At the LAK on r²SCAN geometries level, an In atom (bonded to 6 O; 2.65 Å from the defect) at interstitial H (charge +1; as a hydroxyl; nearest metals Zn at 2.5 Å, In at 2.6 Å, In at 2.6 Å, In at 2.7 Å and In at 3.1 Å) in amorphous In-Zn oxide (In:Zn = 1:1) (remark: such values missed their lab check, which had only other elements; a learned potential made the glass; includes a lasting rearrangement of the glass) shows a quadrupole coupling constant C_Q of ¹¹⁵In of -161 MHz.
At the HSE06 on r²SCAN geometries level, an In atom (bonded to 5 O at 2.07 to 2.33 Å) in non-crystalline In-Zn oxide of metal composition In:Zn = 5:1 (melt-quench model no. 7, without defects) (remark: such values missed their lab check, which had only other elements; a learned potential made the glass) shows a quadrupole coupling constant C_Q of ¹¹⁵In of 173 MHz.
According to DFT-r2SCAN, an In atom (bonded to 6 O; 3.99 Å from the defect) at an O vacancy with one H 2.1 Å away (charge -1; as H on metal; the missing O was bonded to 1 In and 3 Zn; the metals nearest to the vacant site are Zn at 1.6 Å, Zn at 1.9 Å, In at 2.0 Å, Zn at 2.7 Å and Zn at 3.3 Å) in a-In–Ga–Zn–O with cation ratio In:Ga:Zn = 3:1:1 (remark: such values missed their lab check, which had only other elements; a learned potential made the glass; it may ionize in a larger cell; metals trap two of the electrons, and in HSE06 such forms are almost never as stable as charge +1) has a quadrupole coupling constant C_Q of ¹¹⁵In of 138 MHz and an electric field gradient asymmetry parameter of 0.73.
According to HSE06 on r²SCAN geometries, an In atom (bonded to 5 O; 3.78 Å from the defect) at interstitial H (charge +1; as a hydroxyl; nearest metals In at 2.5 Å, In at 2.7 Å, In at 2.9 Å, In at 3.2 Å and In at 3.3 Å) in amorphous In-Ga oxide (In:Ga = 3:1) (remark: such values missed their lab check, which had only other elements; a learned potential made the glass) has a quadrupole coupling constant C_Q of ¹¹⁵In of 330 MHz.
According to DFT-r2SCAN, an In atom (bonded to 5 O; to 6 O without the defect; 2.46 Å from the defect) at an O vacancy (charge +2; the missing O was bonded to 2 In and 2 Zn; nearest metals Zn at 1.9 Å, In at 1.9 Å, Zn at 2.0 Å, In at 2.5 Å and Zn at 3.0 Å) in amorphous In-Zn oxide (In:Zn = 1:2) (remark: such values missed their lab check, which had only other elements; a learned potential made the glass) has a quadrupole coupling constant C_Q of ¹¹⁵In of -194 MHz and an electric field gradient asymmetry parameter of 0.29.
According to LAK on r²SCAN geometries, an In atom (bonded to 5 O and 1 H; to 6 O without the defect; 2.28 Å from the defect) at an O vacancy holding two H (charge 0; as two H on metals; the missing O was bonded to 4 In; nearest metals In at 1.7 Å, In at 2.4 Å, In at 2.4 Å, In at 2.8 Å and Zn at 3.7 Å) in amorphous In-Zn oxide (In:Zn = 2:1) (remark: such values missed their lab check, which had only other elements; a learned potential made the glass; includes a lasting rearrangement of the glass) has a quadrupole coupling constant C_Q of ¹¹⁵In of 256 MHz.
At the HSE06 on r²SCAN geometries level, an In atom (bonded to 6 O at 2.11 to 2.22 Å) in a-In–Ga–Zn–O with cation ratio In:Ga:Zn = 1:2:1 (melt-quench model no. 8, without defects) (remark: such values missed their lab check, which had only other elements; a learned potential made the glass) shows a quadrupole coupling constant C_Q of ¹¹⁵In of -94 MHz.
At the DFT-r2SCAN level, an In atom (bonded to 6 O at 2.13 to 2.46 Å) in non-crystalline In-Ga oxide of metal composition In:Ga = 2:1 (melt-quench model no. 7, without defects) (remark: such values missed their lab check, which had only other elements; a learned potential made the glass) shows a quadrupole coupling constant C_Q of ¹¹⁵In of 176 MHz and an electric field gradient asymmetry parameter of 0.21.
According to DFT-r2SCAN, an In atom (bonded to 6 O; 2.60 Å from the defect) at an O vacancy holding two H (charge +2; as one H on metal and a hydroxyl; the missing O was bonded to 2 In and 1 Ga; nearest metals Ga at 1.8 Å, In at 2.0 Å, In at 2.3 Å, In at 3.2 Å and In at 3.5 Å) in a-In–Ga–Zn–O with cation ratio In:Ga:Zn = 10:1:1 (remark: such values missed their lab check, which had only other elements; a learned potential made the glass) has a quadrupole coupling constant C_Q of ¹¹⁵In of -115 MHz and an electric field gradient asymmetry parameter of 0.76.
At the HSE06 on r²SCAN geometries level, an In atom (bonded to 5 O; to 4 O without the defect; 2.58 Å from the defect) at an O vacancy holding two H (charge +2; as one H on metal and a hydroxyl; the missing O was bonded to 1 In and 2 Ga; nearest metals Ga at 1.9 Å, In at 1.9 Å, Ga at 3.1 Å, Ga at 3.2 Å and Ga at 3.6 Å) in a-In–Ga–Zn–O with cation ratio In:Ga:Zn = 2:3:1 (remark: such values missed their lab check, which had only other elements; a learned potential made the glass; includes a lasting rearrangement of the glass) shows a quadrupole coupling constant C_Q of ¹¹⁵In of -238 MHz.
At the HSE06 on r²SCAN geometries level, an In atom (with a share of the trapped electrons; neighbours O at 2.06, 2.15 and 2.15 Å; nearest metal Ga at 2.57 Å; 1.32 Å from the defect) at an O vacancy (charge 0; the missing O was bonded to 1 In and 2 Ga; nearest metals In at 1.3 Å, Ga at 1.6 Å, In at 3.5 Å, Ga at 3.5 Å and Ga at 3.5 Å) in non-crystalline In-Ga oxide of metal composition In:Ga = 1:1 (remark: such values missed their lab check, which had only other elements; a learned potential made the glass; includes a lasting rearrangement of the glass) shows a quadrupole coupling constant C_Q of ¹¹⁵In of -339 MHz and an electric field gradient asymmetry parameter of 0.77.
At the LAK on r²SCAN geometries level, an In atom (neighbours O at 2.11, 2.15, 2.16, 2.17, 2.18 and 2.32 Å; nearest metal In at 2.95 Å; 2.38 Å from the defect) at interstitial H (charge +1; as a hydroxyl; nearest metals In at 2.4 Å, In at 2.7 Å, In at 2.7 Å, In at 2.8 Å and In at 2.8 Å) in amorphous-phase In₂O₃ (remark: such values missed their lab check, which had only other elements; a learned potential made the glass) shows a quadrupole coupling constant C_Q of ¹¹⁵In of -181 MHz and an electric field gradient asymmetry parameter of 0.84.
According to DFT-r2SCAN, an In atom (bonded to 5 O and 1 H; to 5 O without the defect; 2.05 Å from the defect) at an O vacancy holding one H (charge +1; as H on metal; the missing O was bonded to 1 In and 2 Ga; nearest metals Ga at 1.8 Å, Ga at 1.9 Å, In at 2.1 Å, Ga at 3.0 Å and Ga at 3.3 Å) in non-crystalline In-Ga oxide of metal composition In:Ga = 1:2 (remark: such values missed their lab check, which had only other elements; a learned potential made the glass) has a quadrupole coupling constant C_Q of ¹¹⁵In of 275 MHz and an electric field gradient asymmetry parameter of 0.44.
According to LAK on r²SCAN geometries, an In atom (bonded to 4 O; to 5 O without the defect; 3.42 Å from the defect) at interstitial H (charge +1; as a hydroxyl; nearest metals Zn at 2.5 Å, Zn at 2.6 Å, In at 2.8 Å, In at 2.8 Å and In at 3.2 Å) in a-In–Ga–Zn–O with cation ratio In:Ga:Zn = 2:1:2 (remark: such values missed their lab check, which had only other elements; a learned potential made the glass; includes a lasting rearrangement of the glass) has a quadrupole coupling constant C_Q of ¹¹⁵In of 218 MHz.
At the DFT-r2SCAN level, an In atom (bonded to 5 O and 1 H; to 6 O without the defect; 1.93 Å from the defect) at an O vacancy holding one H (charge +1; as H on metal; the missing O was bonded to 2 In and 2 Zn; nearest metals Zn at 1.7 Å, In at 2.0 Å, In at 2.6 Å, Zn at 2.8 Å and Zn at 3.0 Å) in amorphous In-Ga-Zn oxide (In:Ga:Zn = 5:1:6) (remark: such values missed their lab check, which had only other elements; a learned potential made the glass) shows a quadrupole coupling constant C_Q of ¹¹⁵In of -186 MHz and an electric field gradient asymmetry parameter of 0.57.
At the LAK on r²SCAN geometries level, an In atom (bonded to 4 O and 1 H; to 6 O without the defect; 1.88 Å from the defect) at an O vacancy holding two H (charge 0; as two H on metals; the missing O was bonded to 3 In and 1 Ga; nearest metals In at 2.1 Å, Ga at 2.2 Å, In at 2.4 Å, In at 2.4 Å and Ga at 3.7 Å) in a-In–Ga–Zn–O with cation ratio In:Ga:Zn = 3:2:1 (remark: such values missed their lab check, which had only other elements; a learned potential made the glass) shows a quadrupole coupling constant C_Q of ¹¹⁵In of 338 MHz.
According to DFT-r2SCAN, an In atom (bonded to 6 O; 3.61 Å from the defect) at interstitial H (charge +1; as a hydroxyl; nearest metals Zn at 2.6 Å, In at 2.6 Å, In at 2.7 Å, In at 2.7 Å and In at 2.8 Å) in a-In–Ga–Zn–O with cation ratio In:Ga:Zn = 5:1:3 (remark: such values missed their lab check, which had only other elements; a learned potential made the glass) has a quadrupole coupling constant C_Q of ¹¹⁵In of 251 MHz and an electric field gradient asymmetry parameter of 0.51.
At the LAK on r²SCAN geometries level, an In atom (bonded to 5 O; 3.73 Å from the defect) at an O vacancy holding two H (charge 0; as two H on metals; the missing O was bonded to 2 In and 2 Zn; nearest metals In at 2.0 Å, Zn at 2.0 Å, Zn at 2.2 Å, In at 2.7 Å and Ga at 3.3 Å) in amorphous phase of InGaZnO₄ (3 K/ps quench) (remark: such values missed their lab check, which had only other elements; a learned potential made the glass) shows a quadrupole coupling constant C_Q of ¹¹⁵In of -191 MHz.
At the DFT-r2SCAN level, an In atom (bonded to 6 O; to 5 O without the defect; 2.94 Å from the defect) at interstitial H (charge -1; as a hydroxyl; nearest metals Zn at 2.5 Å, Ga at 2.7 Å, Zn at 2.7 Å, In at 2.9 Å and In at 2.9 Å) in a-In–Ga–Zn–O with cation ratio In:Ga:Zn = 2:1:3 (remark: such values missed their lab check, which had only other elements; a learned potential made the glass; it may ionize in a larger cell; metals trap two of the electrons, and in HSE06 such forms are almost never as stable as charge +1; includes a lasting rearrangement of the glass; the sign means little, as η is near 1) shows a quadrupole coupling constant C_Q of ¹¹⁵In of -93 MHz and an electric field gradient asymmetry parameter of 0.98.
At the LAK on r²SCAN geometries level, an In atom (bonded to 6 O; 2.99 Å from the defect) at interstitial H (charge +1; as a hydroxyl; nearest metals Zn at 2.3 Å, Zn at 2.4 Å, Zn at 2.5 Å, Zn at 2.6 Å and In at 2.8 Å) in a-In–Ga–Zn–O with cation ratio In:Ga:Zn = 1:3:6 (remark: such values missed their lab check, which had only other elements; a learned potential made the glass; includes a lasting rearrangement of the glass) shows a quadrupole coupling constant C_Q of ¹¹⁵In of 185 MHz.
According to DFT-r2SCAN, an In atom (bonded to 6 O at 2.08 to 2.36 Å) in non-crystalline In-Zn oxide of metal composition In:Zn = 1:5 (melt-quench model no. 5, without defects) (remark: such values missed their lab check, which had only other elements; a learned potential made the glass) has a quadrupole coupling constant C_Q of ¹¹⁵In of 189 MHz and an electric field gradient asymmetry parameter of 0.16.
At the LAK on r²SCAN geometries level, an In atom (bonded to 6 O; to 5 O without the defect; 3.77 Å from the defect) at interstitial H (charge -1; as H on metal; nearest metals Ga at 1.8 Å, In at 1.9 Å, Ga at 2.8 Å, Ga at 3.0 Å and Zn at 3.2 Å) in a-In–Ga–Zn–O with cation ratio In:Ga:Zn = 1:4:1 (remark: such values missed their lab check, which had only other elements; a learned potential made the glass; usually not the lowest form at this charge) shows a quadrupole coupling constant C_Q of ¹¹⁵In of 422 MHz.
At the HSE06 on r²SCAN geometries level, an In atom (bonded to 5 O; to 6 O without the defect; 3.06 Å from the defect) at an O vacancy with two H 3.9 and 4.1 Å away (charge 0; as two H on metals; the missing O was bonded to 3 Ga; the metals nearest to the vacant site are Ga at 2.1 Å, Ga at 2.1 Å, Ga at 2.8 Å, Ga at 2.9 Å and Ga at 2.9 Å) in non-crystalline In-Ga oxide of metal composition In:Ga = 1:5 (remark: such values missed their lab check, which had only other elements; a learned potential made the glass; includes a lasting rearrangement of the glass; the sign means little, as η is near 1) shows a quadrupole coupling constant C_Q of ¹¹⁵In of -182 MHz.
At the HSE06 on r²SCAN geometries level, an In atom (bonded to 5 O; to 6 O without the defect; 3.21 Å from the defect) at interstitial H (charge +1; as a hydroxyl; nearest metals Zn at 2.4 Å, Zn at 2.4 Å, Zn at 2.5 Å, In at 2.7 Å and Zn at 2.8 Å) in a-In–Ga–Zn–O with cation ratio In:Ga:Zn = 1:1:2 (remark: such values missed their lab check, which had only other elements; a learned potential made the glass; includes a lasting rearrangement of the glass) shows a quadrupole coupling constant C_Q of ¹¹⁵In of 138 MHz.